According to optB88-vdW, tetragonal PbSn₂Si in I4̄2d, no. 122 has a lowest zone-center optical phonon frequency (negative if imaginary) of 30.67 cm-1.
At the HSE06 level, tetragonal Co₂PtSc in P4/mmm, no. 123 (under an applied pressure of 10 GPa) shows a lowest zone-center optical phonon frequency (negative if imaginary) of 150.9 cm-1.
At the SevenNet-0 (machine-learned potential) level, cubic In₂Ir in Fm3̄m, no. 225 shows a lowest zone-center optical phonon frequency (negative if imaginary) of 114.6 cm-1.
At the MACE-MPA-0 (machine-learned potential) level, PtPd5GeSi2 in Amm2 shows a lowest zone-center optical phonon frequency (negative if imaginary) of 33.49 cm-1.
At the HSE06 level, NaCaIrH6 in F-43m shows a lowest zone-center optical phonon frequency (negative if imaginary) of 160.1 cm-1.
At the PBEsol level, tetragonal SrBaSb in P4/nmm, no. 129 shows a lowest zone-center optical phonon frequency (negative if imaginary) of -37.98 cm-1.
At the N12 level, tetragonal Pd₂Ti in I4/mmm, no. 139 shows a lowest zone-center optical phonon frequency (negative if imaginary) of 141.1 cm-1.
At the HSE06 level, orthorhombic molybdenum monocarbide in Cmcm, no. 63 (under an applied pressure of 8 GPa) shows a lowest zone-center optical phonon frequency (negative if imaginary) of 140.0 cm-1.
According to PET-OMAD-S (machine-learned potential), trigonal Ti₆O in P3̄1m, no. 162 has a lowest zone-center optical phonon frequency (negative if imaginary) of 148.3 cm-1.
According to rVV10, orthorhombic GaAlTe₃ in Cmc2₁, no. 36 has a lowest zone-center optical phonon frequency (negative if imaginary) of 32.34 cm-1.
According to r²SCAN+D3(BJ), Cu2TeBr6 in R-3 (+1.2% uniaxial strain along [1-100]) has a lowest zone-center optical phonon frequency (negative if imaginary) of 44.77 cm-1.
According to PBEsol, β-tungsten (+1% [110] uniaxial strain) has a lowest zone-center optical phonon frequency (negative if imaginary) of 98.38 cm-1.
According to PBEsol, NaH3N3C3O3Cl in R3m (-2.25% biaxial strain in the (0001) plane) has a lowest zone-center optical phonon frequency (negative if imaginary) of 34.69 cm-1, an average high-frequency dielectric constant of 2.361, a directionally averaged long-wavelength refractive index of 1.537 and a Δn (ne − no) of -0.260.
According to HSE06, AlB2 in P6/mmm (+1.2% uniaxial strain along [11-20]) has a lowest zone-center optical phonon frequency (negative if imaginary) of 285.3 cm-1.
According to r2SCAN, AlIn3SbAs3 in Pm has a lowest zone-center optical phonon frequency (negative if imaginary) of 31.95 cm-1.
According to PBEsol, rhombohedral MoHfGe₂ in R3̄m, no. 166 has a lowest zone-center optical phonon frequency (negative if imaginary) of 102.6 cm-1.
According to r2SCAN, tetragonal Zn₈Ni in I4/mmm, no. 139 has a lowest zone-center optical phonon frequency (negative if imaginary) of 104.7 cm-1.
At the MACE-MPA-0 (machine-learned potential) level, cubic NiIrV₆ in Pm3̄, no. 200 shows a lowest zone-center optical phonon frequency (negative if imaginary) of 87.95 cm-1.
According to PBEsol, orthorhombic ZnV₅ in Cmmm, no. 65 (using the V₅Au cell parameters) has a lowest zone-center optical phonon frequency (negative if imaginary) of 119.4 cm-1.
According to HSE06, rhombohedral CrRbS₂ in R3m, no. 160 ((101̄0)-plane biaxial strain: -2%) has a lowest zone-center optical phonon frequency (negative if imaginary) of 90.12 cm-1.
According to r2SCAN, BeCdSn2SbAs3 in Cm (-1.2% biaxial strain in the (001) plane) has a lowest zone-center optical phonon frequency (negative if imaginary) of 54.40 cm-1.
According to r2SCAN, rhombohedral cesium hexafluoroosmate(V) in R3̄m, no. 166 has a lowest zone-center optical phonon frequency (negative if imaginary) of -39.62 cm-1.
According to vdW-DF-cx, trigonal ZnCaO₂ in P3₁21, no. 152 has a lowest zone-center optical phonon frequency (negative if imaginary) of -55.13 cm-1.
According to rev-vdW-DF2, tetragonal Al₂MgSe₄ in P4̄2m, no. 111 has a lowest zone-center optical phonon frequency (negative if imaginary) of 85.50 cm-1, a lattice thermal conductivity at 300 K, averaged over x, y and z of 9.792 W/m·K, a lattice contribution to the thermal conductivity normal to the c axis at 300 K of 11.57 W/m·K, a c-axis component of the lattice thermal conductivity tensor at 300 K of 6.231 W/m·K and a mean phonon thermal conductivity κph at 300 K, excluding phonon-isotope scattering of 10.22 W/m·K.